DFT results

Formula & Symmetry & Case & Theory & Remark & Result \\
\hline
vacuum-separated Hf$_{0.5}$Zr$_{0.5}$O$_{2}$ (001) slab containing 6 cation planes and constructed from the non-centrosymmetric orthorhombic structure (space group Pca2_1) & - & polar axis c, Hf and Zr in alternate planes, with 2 H2O taken up on each face per 26 Å² cell, faces named by its polarization as cut & r2SCAN+rVV10 & not checked against measurements; the film left that phase as it relaxed, and what it became depends on the search & cation interlayer distance d_1,2, counted from the positive polar face 2.315 angstrom; cation interlayer distance d_2,3, counted from the positive polar face 2.830 angstrom; cation interlayer distance d_3,4, counted from the positive polar face 2.307 angstrom; cation interlayer distance d_4,5, counted from the positive polar face 2.831 angstrom; cation interlayer distance d_5,6, counted from the positive polar face 2.315 angstrom \\
gaseous Zr(NEtMe) & - & name: (ethylmethylamido)zirconium & binary-encounter-Bethe (BEB) theory on Hartree-Fock orbitals with an ωB97M-V threshold & not checked against measurements; Hartree-Fock's electronic state may differ from DFT's; a ground state's spin is unsure & σ$_{ion}$ (total, electron impact, 8 eV) 1.46 Å²; σ$_{ion}$ (total, electron impact, 10 eV) 2.85 Å²; σ$_{ion}$ (total, electron impact, 12 eV) 4.19 Å²; σ$_{ion}$ (total, electron impact, 15 eV) 5.96 Å²; σ$_{ion}$ (total, electron impact, 20 eV) 9.10 Å²; σ$_{ion}$ (total, electron impact, 30 eV) 13.2 Å² \\
elementary step MoCl* → Mo* + Cl* on Mo(321) in the presence of 16.2 preadsorbed Si* per nm² & - & 1.11 nm² cell & rev-vdW-DF2 & this method missed its lab check on clean surfaces' barriers; the surface itself rearranges; the layer rearranges into a higher form than its reference, and a lower one may exist & reverse reaction barrier with respect to separately adsorbed products 0.44 eV \\
cobalt disilicide & Fm$\bar{3}$m, no. 225 & freestanding (100) thin film (t = 1.77 nm), 13 atomic layers, both faces Si-terminated & PBEsol on rescaled r2SCAN geometries & this method missed its lab check on elements' work functions & work function Φ 4.79 eV \\